{"formula": "Co(0001) with adsorbed BHCl2", "xc": "rev-vdW-DF2", "change in zero-point energy upon adsorption [eV]": -0.01, "net Bader charge of the adsorbate [e]": -0.52, "adsorption-induced work function change at a coverage of one adsorbate per 0.85 nm² [eV]": -0.22, "upper end of the adsorbate's harmonic vibrational spectrum [cm^-1]": 1844}
{"formula": "amorphous mixed oxide of indium, gallium and zinc in the atomic proportions 3:1:1", "case": "O atom (bonded to 3 In and 1 Ga; 2.90 Å from the defect) at interstitial H (charge -1; as a hydroxyl; nearest metals Ga at 2.3 Å, In at 2.5 Å, In at 2.5 Å, In at 2.8 Å and Ga at 2.9 Å)", "xc": "r2SCAN", "remark": "such values missed their lab check; a learned potential made the glass; it may ionize in a larger cell; metals trap two of the electrons, and in HSE06 such forms are almost never as stable as charge +1; includes a lasting rearrangement of the glass; the sign means little, as η is near 1", "¹⁷O C_Q [MHz]": -1.34, "quadrupolar asymmetry parameter ηQ": 0.97}
{"formula": "reduced-density amorphous InGaZnO4 (ρ = 5.24 g cm⁻³)", "case": "Zn atom (bonded to 3 O at 1.86 to 1.97 Å), defect-free, quenched sample 8", "xc": "r2SCAN", "remark": "such values missed their lab check; a learned potential made the glass", "⁶⁷Zn NMR quadrupolar coupling parameter C_Q [MHz]": 53.1, "quadrupolar asymmetry parameter ηQ": 0.44}
{"formula": "RuO4 adsorbed on amorphous Al2O3 with 7.2 F per nm²", "case": "coverage 0.90 per nm², intact", "xc": "r²SCAN+rVV10", "remark": "not checked against measurements; one small patch, and a learned potential made the glass; the surface is metastable, as it has a lower form", "adsorption energy, defined as E(adsorbate/surface) − E(surface) − E(free adsorbate) [eV]": -0.94}
{"formula": "gas-phase dissociation WO2H(OiPr) → W(O)H(OiPr) + O", "xc": "r²SCAN-D4//ωB97X-D3(BJ)", "remark": "not checked against measurements", "D_0 [eV]": 7.64}
{"formula": "zinc-blende SiGe", "sg": "F-43m", "case": "interstitial Fe, an ordered alloy, charge +1, spin 3/2, about C3v symmetry, nucleus: Si with 4 Ge at 2.40 Å, 4.58 Å from the atom with the most spin, mean of 6 alike", "xc": "DD-PBE0 on HSE06 geometries", "remark": "the isotropic part lacks core polarization", "²⁹Si a_iso [MHz]": -1.67, "²⁹Si dipolar hyperfine coupling T (A∥ = a_iso + 2T) [MHz]": -0.35}
{"formula": "the gas-phase reaction AlF3(NMe3) → AlF3 + NMe3", "xc": "a collision-limit estimate on PBE0-D3(BJ)", "remark": "not checked against measurements", "upper limit of log10 k∞ (k∞ in s⁻¹) at 200 °C": -2.2, "upper limit of log10 k∞ (k∞ in s⁻¹) at 300 °C": 1.3, "upper limit of log10 k∞ (k∞ in s⁻¹) at 400 °C": 3.8}
{"formula": "gas-phase reaction WOF4 + HCOOH → WO(HCOO)F3 + HF", "xc": "ωB97X-D3(BJ)", "r(W–O) for the bond formed in the first product [Å]": 2.04, "Mayer bond order between the newly bonded W and O atoms in the first product": 1.05, "W Hirshfeld charge (first product) [e]": 0.93, "r_H–F (new bond in product 2) [Å]": 0.93, "Mayer bond order of the new H-F bond in the second product": 0.97}
{"formula": "wurtzite ZnO", "case": "Na interstitial (Na_{i})", "xc": "r2SCAN", "net atomic charge of Na from Bader analysis, defect charge state +1 [e]": 0.82}
{"formula": "isolated P⁰–Ba⁰ atom pair", "case": "lowest electronic state found, relative to the separate atoms", "xc": "scalar-relativistic MP2", "remark": "not checked against measurements", "interatomic potential energy U(r) at r = 1 Å [eV]": 164.1, "interatomic potential energy U(r) at r = 1.1 Å [eV]": 113.8, "interatomic potential energy U(r) at r = 1.2 Å [eV]": 78.24, "interatomic potential energy U(r) at r = 1.3 Å [eV]": 52.95, "interatomic potential energy U(r) at r = 1.4 Å [eV]": 35.20, "interatomic potential energy U(r) at r = 1.5 Å [eV]": 23.18}
{"formula": "bare Ir(111)", "case": "surface Ir atom (bonded to 9 Ir, and to C of the adsorbate; 0.1 Å above the adsorbate-free surface's top heavy atom) beside the adsorbed product of the step GaMe3 → GaMe2* + Me*, coverage 0.98 per nm²", "xc": "r²SCAN+rVV10", "remark": "the product may have lower forms", "shortest Ir–Ir bond length [Å]": 2.71, "longest Ir-Ir bond distance [Å]": 2.77, "surface–adsorbate Ir–C bond length [Å]": 2.11}
{"formula": "bond-breaking step that turns adsorbed Ti(NH)Cl2 into adsorbed Ti(NH)Cl plus chlorine adatom on N/Ti-terminated TiN(100)", "xc": "harmonic transition-state theory on RPBE//rev-vdW-DF2", "log10 k_fwd (s⁻¹) at 200 °C": 0.0, "log10 k_fwd (s⁻¹) at 300 °C": 2.3, "log10 k_fwd (s⁻¹) at 400 °C": 3.8, "log10 of the backward rate constant in site⁻¹ s⁻¹ at 300 °C and unit coverages": 9.2}
{"formula": "wurtzite AlN with 16.7% Zn and 16.7% Hf on the cation sublattice", "case": "(0001) film at -3% biaxial strain, one quasi-random Al32Zn8Hf8N48 cell", "xc": "LDA", "remark": "not checked against measurements", "static dielectric tensor component ε11 = ε22 at constant strain (3 ∥ c)": 9.75, "static k value along c at fixed strain": 12.10}
{"formula": "amorphous mixed oxide of indium, gallium and zinc in the atomic proportions 10:1:1", "case": "In atom (bonded to 6 O; 3.32 Å from the defect) at interstitial H (charge -1; as a hydroxyl; nearest metals Zn at 2.5 Å, In at 2.6 Å, In at 2.6 Å, In at 3.0 Å and In at 3.3 Å)", "xc": "HSE06 on r²SCAN geometries", "remark": "such values missed their lab check, which had only other elements; a learned potential made the glass; it may ionize in a larger cell; metals trap two of the electrons, and in HSE06 such forms are almost never as stable as charge +1; the sign means little, as η is near 1", "¹¹⁵In nuclear quadrupole coupling constant (C_Q) [MHz]": 206}
{"formula": "a vacancy of In in free-standing monolayer InSe", "xc": "HSE06", "remark": "one charge is never the lowest in HSE06 (negative U); such values missed their lab check", "trap level Et − Ev (1+/0) [eV]": 1.02, "trap depth Ec − Et (1+/0) [eV]": 1.24, "(+1/0) charge transition level relative to the vacuum level [eV]": -5.41, "trap level Et − Ev (0/1−) [eV]": 0.78, "trap depth Ec − Et (0/1−) [eV]": 1.49, "(0/-1) charge transition level relative to the vacuum level [eV]": -5.66}
{"formula": "indium gallium oxide (amorphous, 3 In per 1 Ga)", "case": "In atom (bonded to 5 O at 2.15 to 2.30 Å), defect-free, quenched sample 3", "xc": "LAK on r²SCAN geometries", "remark": "such values missed their lab check, which had only other elements; a learned potential made the glass", "¹¹⁵In nuclear quadrupole coupling constant (C_Q) [MHz]": 243}